DFT results

RPBE on rescaled r2SCAN geometries run on Co (cobalt metal) (Fm-3m), Cu_Co + C_i defect complex, 108-site supercell (remark: not checked against measurements; only an order of magnitude, with no vibrational entropy) finished: log10 of the equilibrium association constant K = [XY]/([X][Y]) in dilute solution at 100 °C (pair and free-solute concentrations per host atom) = 1.6, log10 of the equilibrium association constant K = [XY]/([X][Y]) in dilute solution at 400 °C (pair and free-solute concentrations per host atom) = 1.3